Calculated properties

anti-NiAs-type niobium mononitride / revPBE / near-Fermi-level density of states (DOS, window half-width ≈ 0.4 eV): 0.213 states/eV per atom